When Mo1 S2 Se2 W1 (Pmc21) is calculated with HSE06+D3(BJ) (remark: doubtful: it includes the strain energy of another functional's geometry), the enthalpy of formation is -0.85 eV atom⁻¹. When the (11-20) surface of KLaSSe (R3m) (10.8 Å film) is calculated with PBEsol, the calculated direct band gap is 1.998 eV. When Al2 Ga1 In3 P6 (C222) is calculated with PBEsol, the enthalpy of formation is -0.35 eV atom⁻¹. We ran HSE06 on the (010) surface plane of Cd3 Se2 Te1 (Imm2) (film thickness 19.8 Å) and found that its E_vac − E_CBM is 4.25 eV. We ran HSE06+D3(BJ) on Zr2TiVS8 (P-3m1) and found that its calculated widest DOS gap near the Fermi level EF is 0.241 eV, its calculated E_gap (HOMO-LUMO) is 0.241 eV and its largest on-site spin moment is 1.363 μB. We ran HSEsol on the (10-10) surface plane of Au1 In1 Ni2 (P6mm) (film thickness 10.2 Å) and found that its calculated VBM–CBM gap is 0.00 eV. When a neutral O vacancy (VO) in Cs1 I1 O6 Pd1 (P312) (simulation box of 27 atoms) is calculated with HSE06, the calculated widest DOS gap near the Fermi level EF is 1.521 eV and the calculated E_gap (HOMO-LUMO) is 1.521 eV. We ran LDA on the (0001) surface of Ta2Nb5 (R-3m) (13.3 Å film) (remark: doubtful: it includes the strain energy of another functional's geometry) and found that its γ_surf is 3.04 J/m². When the (010) surface of VO2 (P-1) (5.0 Å film) is calculated with HSE06, the E_vac − E_CBM is 4.57 eV. We ran SCAN+rVV10 on the (100) surface plane of As2 Ba2 Mg1 (Cmc21) (film thickness 6.8 Å) (remark: doubtful: it includes the strain energy of another functional's geometry) and found that its γ_surf is 0.95 J/m². We ran PBEsol on the (11-20) surface plane of Au1 Ba2 N1 (R3m) (film thickness 4.0 Å) and found that its γ_surf is 0.32 J/m². When Ca4AgCuN2 (Amm2) is calculated with PET-OMAD-S (machine-learned potential), the lowest q = 0 optical phonon frequency ν_opt (minus sign if imaginary) is 70.88 1/cm. When Ag1 Pd1 Sr1 (Imma) is calculated with HSE12, the average DOS within approximately ±0.4 eV of the Fermi level is 0.244 states/eV per atom. When a neutral P vacancy (VP) (site 1 of 5) in Al3 Ga3 P5 Sb1 (P3m1) (supercell size: 36 atoms, reference: pure elements) is calculated with PET-OMAD-S (machine-learned potential), the defect formation energy is 3.49 eV. We ran optB86b-vdW on a Bi atom occupying a Si lattice site (BiSi) in Sb4 Si1 Te7 (P-3m1) (1 out of 4) (remark: doubtful: it includes the strain energy of another functional's geometry) and found that its substitution energy E_sub is -0.27 eV. When a neutral In vacancy (VIn) in Al4 Ga1 In1 Sb6 (Pm) (supercell size: 48 atoms, reference: pure elements) is calculated with r²SCAN+rVV10 (remark: doubtful), the defect formation energy is 2.49 eV. We ran HSE06 on an In atom occupying a Ge lattice site (InGe) (next to 6 Cu and 3 Sc) in Cu1 Ge1 Sc1 (P-62m) (16.7% In doping) and found that its average DOS within approximately ±0.4 eV of the Fermi level is 0.210 states/eV per atom. We ran HSE06 on the (110) surface plane of Au2 Ga1 Zr1 (Fm-3m) (film thickness 7.0 Å) (remark: doubtful) and found that its average DOS within approximately ±0.2 eV of the Fermi level is 0.469 states/eV per atom. We ran r2SCAN on a Sb atom occupying an As lattice site (SbAs) (site 1 of 2) in As1 Ga3 N1 P1 (Cm) (1 out of 6) and found that its substitution energy E_sub is 1.16 eV. When a neutral Hg vacancy (site 1 of 2) in MgHgSe2 (P1) (32-atom cell) is calculated with GW (G0W0@r²SCAN), the calculated widest DOS gap near the Fermi level EF is 1.740 eV and the calculated E_gap (HOMO-LUMO) is 1.740 eV. We ran r2SCAN on a neutral Pt vacancy in La2PtAl3 (R-3m) (24-atom cell) and found that its average DOS within approximately ±0.4 eV of the Fermi level is 0.536 states/eV per atom. When the (001) surface plane of Ba1 Cl4 Zn1 (Pbcn) (film thickness 10.2 Å) is calculated with PET-OMat-S+D3(BJ) (machine-learned potential), the γ_surf is 0.28 J/m². We ran PBEsol on Hf2N2Se (Immm) and found that its enthalpy of formation is -1.67 eV atom⁻¹. When a vanadium atom occupying a Mo lattice site (6-fold site) in T1-Mo5Si3 (10% V doping) is calculated with LDA, the average DOS within approximately ±0.4 eV of the Fermi level is 0.630 states/eV per atom.